formula; system; method; nearest-neighbor S-Si distance (shortest) [angstrom]; nearest-neighbor S-Ti distance (shortest) [angstrom]; Bader charge of the S solute [e]; change in grain boundary normal expansion with respect to the clean boundary [angstrom]
S occupying Ti sites at the (101) twin plane in C54 TiSi2; coverage of 1.24 solute atoms per nm², with c the longest axis and a the shortest; r²SCAN; 2.15; 2.61; -1.47; 0.06